Simulation summary

Q: What does r2SCAN meta-GGA give for interstitial C in TaN (space group P-6m2) (most stable site, C takes a site of N and pushes that atom out, C next to 1 N, host N displaced off the lattice sites)?
A: The closest C-N contact is 1.28 Å and the C–vacancy distance (vacancy on the nearest ideal N site) is 0.61 Å.